First-principles data

elemental silicon, fluorine–gold complex (F$_{i}$–Au$_{Si}$), charge 0, spin 1, about Cs symmetry by PBEsol on HSE06 geometries (remark: the ground state is unsure) -> integrated spin density summed over all Au sites 0.22 electrons, integrated spin density summed over all F sites 0.02 electrons, integrated spin density summed over all Si sites 1.77 electrons
monoclinic hafnium(IV) oxide (space group P2$_{1}$/c), gold substitutional on hafnium (AuHf), charge 0, spin 1/2, about C1 symmetry by HSE06 (remark: this charge is never the stable one) -> integrated spin density summed over all Au sites 0.01 electrons, integrated spin density summed over all Hf sites -0.03 electrons, integrated spin density summed over all O sites 1.02 electrons
quartz (silicon(IV) oxide) (space group P3$_{2}$21), gold substitutional on silicon (AuSi), charge -2, spin 1/2, about C1 symmetry by HSE06 -> integrated spin density summed over all Au sites 0.61 electrons, integrated spin density summed over all O sites 0.38 electrons, integrated spin density summed over all Si sites 0.01 electrons